Simulation summary

Compound  Case  Theory  Remark  Saddle-point energy relative to the isolated reactants [eV]  Activation barrier from the adsorbed state [eV]
amorphous SiO<sub>2</sub> with 4.1 OH per 100 Å² of surface  reaction [C6H4N3]* + MoO2Cl2 → Cl* + [C6H4N3]MoO2Cl at a full inhibitor layer of benzotriazole (bound by benzotriazole + OH* → C6H4N3* + H2O; 2.1 per nm²), 1.45 nm² cell  optB88-vdW//r2SCAN+rVV10  not checked against measurements; an unconfirmed saddle; one patch of a glass that a learned potential made; the slab has a lower form  0.20  1.34